monoclinic Ho3SbO3 (C2/m) by HSE06 hybrid DFT -> bulk modulus calculated with the HSE06 hybrid functional 111 GPa, shear modulus calculated with the HSE06 hybrid functional 51 GPa, E (HSE06) 134 GPa
trigonal KAg3S2 (P-3m1) by HSE06 hybrid DFT -> bulk modulus calculated with the HSE06 hybrid functional 10 GPa, shear modulus calculated with the HSE06 hybrid functional 4 GPa, E (HSE06) 11 GPa
tetragonal yttrium selenide fluoride (P4/nmm) by HSE06 hybrid DFT -> bulk modulus calculated with the HSE06 hybrid functional 98 GPa, shear modulus calculated with the HSE06 hybrid functional 51 GPa, E (HSE06) 129 GPa